HSE12s predicts that the (11-20) surface of LaFe2Si (space group R3m) (7.8 Å film) (remark: doubtful: it includes the strain energy of another functional's geometry) has a specific surface energy of 1.06 J/m^2. HSE predicts that the (100) surface of ZnO (space group Pnma) (19.8 Å film) has a specific surface energy of 0.74 J/m^2. r2SCAN+rVV10 gives the (0001) surface of Ti3Nb2Al2 (space group R-3m) (13.3 Å film) (remark: doubtful: it includes the strain energy of another functional's geometry) a specific surface energy of 2.71 J/m^2. SevenNet-0 (machine-learned potential) predicts that a (100)-oriented surface of Al₂GaIn₂As₅ (space group No. 5) (13.9-Å-thick slab) has a specific surface energy of 0.66 J/m^2. GGA-PBEsol gives a (010)-oriented surface of Al₅Cu₂CoRh₂ (space group No. 38) (6.3-Å-thick slab) a specific surface energy of 1.63 J/m^2. r2SCAN+rVV10 predicts that a (010)-oriented surface of cobaltite (cobalt arsenide sulfide) (5.5-Å-thick slab) has a specific surface energy of 1.55 J/m^2. HSE predicts that a (110)-oriented surface of Al₃CuRu (space group No. 107) (8.8-Å-thick slab) (remark: doubtful: it includes the strain energy of another functional's geometry) has a specific surface energy of 1.34 J/m^2. r2SCAN+SOC predicts that the (10-11) surface of Ti2Ta (space group P6/mmm) (4.5 Å film) (remark: doubtful: it includes the strain energy of another functional's geometry) has a specific surface energy of 2.17 J/m^2.